1. rhombohedral ordered Si0.5Ge0.5 [R3m], Bi-for-Ge substitution (site 3 of 5), 1 of 20 replaced: DFT (PBEsol) substitution energy 1.48 eV
2. Rh2Bi [Fm-3m], Al substituting for Bi, 1 in 8: DFT (PBEsol) substitution energy -0.94 eV
3. Zr2GeSiO8 [P-4m2], Al substituting for Zr, 1 in 4: r2SCAN meta-GGA (remark: doubtful: it includes the strain energy of another functional's geometry) substitution energy 3.95 eV
4. ScInAlN3 [P3m1], O substituting for N (next to 3 Al and 3 Sc), 1 in 12: SevenNet-0 (machine-learned potential) substitution energy -2.49 eV
5. monoclinic Al2InGaP3As [Cm], Cd-for-Al substitution (next to 2 As and 2 P), 1 of 12 replaced: PBE+D4 (remark: doubtful: it includes the strain energy of another functional's geometry) substitution energy 1.89 eV
6. Cd3HgZn2S6 [Cm], In substituting for Cd (site 2 of 3), 1 in 9: r2SCAN meta-GGA substitution energy 0.91 eV
7. orthorhombic Ta2O5 [Cmmm], Hf-for-Ta substitution, 1 of 8 replaced: PET-OMat-S (machine-learned potential) substitution energy -0.17 eV
8. trigonal NbMoN2 [P3m1], Ta-for-Nb substitution (site 2 of 2), 1 of 8 replaced: PET-MAD-S 1.6 (machine-learned potential) substitution energy 0.11 eV
9. triclinic ordered Cd0.5Zn0.5Te [P1], Sb-for-Zn substitution (site 2 of 2), 1 of 8 replaced: r2SCAN+rVV10 (remark: doubtful: it includes the strain energy of another functional's geometry) substitution energy 2.53 eV
10. cubic perovskite CsCdF3 [Pm-3m], Hg-for-Cd substitution, 1 of 8 replaced: DFT (PBE) (remark: doubtful) substitution energy 2.16 eV
11. ZnIn2S4 [P63mc], Fe substituting for Zn, 1 in 6: PBE+D3(BJ) substitution energy 1.03 eV
12. monoclinic ordered Ge0.25Si0.75O2 [C2], Sn-for-Si substitution (site 2 of 2), 1 of 6 replaced: DFT (PBEsol) (remark: doubtful) substitution energy 4.41 eV
13. cubic Ba2TiZrO6 [Fm-3m], Bi-for-Zr substitution, 1 of 4 replaced: DFT (PBEsol) (remark: doubtful) substitution energy 8.12 eV
14. trigonal SnPtSe4 [P-3m1], Ga-for-Sn substitution, 1 of 4 replaced: vdW-DF-C09 (remark: doubtful: it includes the strain energy of another functional's geometry) substitution energy -0.18 eV
15. β-PbO, Ga-for-Pb substitution, 1 of 16 replaced: rVV10 substitution energy 0.39 eV
16. trigonal HfZr2N3 [P-3m1], O-for-N substitution (site 4 of 4), 1 of 18 replaced: SevenNet-l3i5 (machine-learned potential) substitution energy -1.79 eV
17. trigonal YScInN3 [P3m1], Sn-for-Sc substitution, 1 of 4 replaced: DFT (PBEsol) substitution energy 5.05 eV
18. SnGeSe4 [P-3m1], Bi substituting for Sn, 1 in 4: PBE+D3(BJ) substitution energy 0.98 eV
19. InGaAsSb [Pmm2], Sn substituting for Ga, 1 in 8: WC (remark: doubtful: it includes the strain energy of another functional's geometry) substitution energy 0.67 eV
20. trigonal SnSi5C6 [P31m], Al-for-Si substitution (site 2 of 2), 1 of 15 replaced: MACE-MPA-0 (machine-learned potential) substitution energy 0.09 eV
21. tetragonal Ti2ZrCN2 [I4mm], S-for-N substitution (next to 2 Ti and 4 Zr), 1 of 10 replaced: PET-OMat-S (machine-learned potential) substitution energy 2.91 eV
22. calcite-type InBO3 [R-3c], Si substituting for B, 1 in 8: PET-OMat-S (machine-learned potential) substitution energy 1.42 eV
23. trigonal ZnGeN2 [P3m1], C-for-N substitution (next to 1 Ge and 3 Zn), 1 of 18 replaced: SevenNet-l3i5+D3(BJ) (machine-learned potential) substitution energy 3.39 eV
24. trigonal MoSi4C5 [P3m1], Ga-for-Si substitution (site 4 of 4), 1 of 16 replaced: DFT (PBEsol) substitution energy 1.40 eV